We ran MACE-MPA-0 (machine-learned potential) on tetragonal CaCo2SiPb (No. 107) and found that its lowest optical phonon at the zone centre (negative if imaginary) is 97.01 cm⁻¹. We ran PBEsol+SOC on cubic AgNiSc2 (No. 225) and found that its density of states within about 0.2 eV of the Fermi level is 0.777 states/eV per atom. When tetragonal Rb2SeCl4IBr (No. 107) (-1.2% biaxial strain in the (110) plane) is calculated with DFT (r2SCAN), the volume is 32 Å³ per atom. We ran r²SCAN+D3(BJ) on trigonal Sn3S2Se2Te2 (No. 156) and found that its formation energy is -0.3 eV per atom.